Simulation summary

Within r2SCAN+rVV10, the rearranged, fluorinated (-111) surface of monoclinic ZrO2 with fluorine on it, after exchange of 3.0 oxygen atoms per square nanometer for 2 F each (simulation cell with a 1.33 nm² cross-section parallel to the surface) (remark: a rebuilt layer, which a real surface needn't reach) is found to have a number of broken back bonds in the cell of 6.